First-principles data

formula  space group  case  method  remark  result
MgPd6Zn5  No. 65  -  HSEsol  -  density of states within about 0.4 eV of the Fermi energy 0.195 states/eV per atom
LaRh2  No. 194  -  rev-vdW-DF2  -  density of states within about 0.4 eV of the Fermi energy 0.734 states/eV per atom
ordered In0.75Al0.25As  No. 166  Pb-for-In substitution (site 2 of 2), 1 in 12  DFT-PBEsol  -  density of states within about 0.4 eV of the Fermi energy 0.471 states/eV per atom
RuIrO4  No. 65  neutral Ru antisite on the Ir site, 24-atom cell  DFT-PBEsol  -  density of states within about 0.4 eV of the Fermi energy 0.521 states/eV per atom
ScAgGa  P31m  neutral H interstitial, 27-atom cell  DFT-PBEsol  -  density of states within about 0.4 eV of the Fermi energy 0.477 states/eV per atom
Ba6PtAs2  No. 2  Pd-for-Pt substitution, 1 in 4  hybrid DFT (HSE06)  -  density of states within about 0.4 eV of the Fermi energy 0.536 states/eV per atom
IrAl2O6  No. 136  neutral Al antisite on the Ir site, 36-atom cell  rMS-RPBEl  -  density of states within about 0.4 eV of the Fermi energy 0.387 states/eV per atom
TaNbMoP3  No. 38  -  HSEsol  -  density of states within about 0.4 eV of the Fermi energy 0.233 states/eV per atom
TiW2AlC2  No. 194  Ga-for-Al substitution, 1 in 8  DFT-PBEsol  -  density of states within about 0.4 eV of the Fermi energy 0.413 states/eV per atom
Zr5V2C2N5  No. 1  neutral N vacancy defect (site 5 of 5), 28-atom cell  DFT-PBEsol  doubtful: the cells may differ in a second way, such as a distortion that only some of them made, so their differences needn't come from the stated change  density of states within about 0.4 eV of the Fermi energy 0.391 states/eV per atom
BaSrRu2O6  No. 121  Bi-for-Ru substitution, 1 in 6  optB88-vdW  -  density of states within about 0.4 eV of the Fermi energy 0.539 states/eV per atom; spin polarisation near the Fermi level -7.04 %; net magnetic moment of the simulation cell (spin only) 8.227 μB; maximum atom-resolved spin moment 1.205 μB
Pd12AuIn3  P4/mmm  Ge substituting for In (site 2 of 2), 1 in 6  optB88-vdW  -  density of states within about 0.4 eV of the Fermi energy 0.798 states/eV per atom